Crystal  Symmetry  Functional  Result
Cu (111) grown on hexagonal Si3N4 (0001)  -  r2SCAN+rVV10  smallest cross-interface atomic separation 2.00 Å; interface dipole -0.362 eV
HfTaAl6  P4/mmm  DFT (r2SCAN)  bulk elastic modulus 128 GPa